Simulation summary

| Compound | Symmetry | System | Method | Remark | Result |
|---|---|---|---|---|---|
| ordered AlP0.5As0.5 | Ima2 | - | RPBE | - | hole mass (harmonic mean over directions) 0.282 m_e; energy relative to the R3m order -0.756 meV/atom |
| ordered Al0.75Ga0.25Sb0.5As0.5 | Cmm2 | - | GGA-PBE | - | hole mass (harmonic mean over directions) 0.174 m_e |
| ordered Mg0.25Zn0.75S0.5Te0.5 | P3m1 | - | GGA-PBE | - | hole mass (harmonic mean over directions) 0.255 m_e; shear modulus (Hill average) 23.09 GPa; Young's modulus (Hill average) 60.06 GPa; elastic constant C11 83.31 GPa; elastic constant C12 37.76 GPa |
| In2 N5 Sc2 Y1 | R3m | - | GGA-PBEsol | - | hole mass (harmonic mean over directions) 0.410 m_e |
| ordered Ga1.5Al0.5O3 | Cm | under +3% shear between [100] and [010] | WC | - | hole mass (harmonic mean over directions) 3.384 m_e |
| GaAl3P2Sb2 | P-4m2 | +2% biaxial strain in the (001) plane | GGA-PBE | - | hole mass (harmonic mean over directions) 0.188 m_e; energy relative to the unstrained cell 5.813 meV/atom; mean in-plane stress, positive in tension 1.852 GPa |
| ordered In0.5Ga0.5Se | - | free-standing 2D crystal, in-plane ε_xx = ε_yy = +1.5% | GGA-PBEsol | - | hole mass (harmonic mean over directions) 2.595 m_e |
| Mo1 Se1 Te1 | P-6m2 | - | r²SCAN | - | hole mass (harmonic mean over directions) 0.987 m_e |
| ordered WS1.75Te0.25 | Cm | +1.6% [100] uniaxial strain, lateral dimensions fixed | vdW-DF2 | - | hole mass (harmonic mean over directions) 0.726 m_e |
| Zn2SeS | P3m1 | - | GGA-PBE | - | hole mass (harmonic mean over directions) 0.327 m_e |
| O6 Pb2 Sn1 Ti1 | I4/m | - | LDA | doubtful | hole mass (harmonic mean over directions) 0.598 m_e |
| LaScAl2O6 | R32 | - | GGA-PBEsol | - | hole mass (harmonic mean over directions) 0.986 m_e |
| ordered Ge0.4Si0.6 | Imm2 | +1% [001] uniaxial strain, lateral dimensions fixed | r²SCAN | - | hole mass (harmonic mean over directions) 0.171 m_e; energy relative to the unstrained cell 0.937 meV/atom; uniaxial stress, positive in tension 1.521 GPa |
| Cs1 Nb1 O6 W1 | Imma | +1.5% equibiaxial strain in (100) | GGA-PBEsol | doubtful | hole mass (harmonic mean over directions) 1.618 m_e |
| As4 La1 Mg4 Na1 | P2/m | - | r²SCAN | - | hole mass (harmonic mean over directions) 0.321 m_e |
| ordered GeSe0.5Te0.5 | Cm | +2% equibiaxial strain in (010) | GGA-PBEsol | doubtful: the gap is so narrow that the bands may be inverted | hole mass (harmonic mean over directions) 0.096 m_e |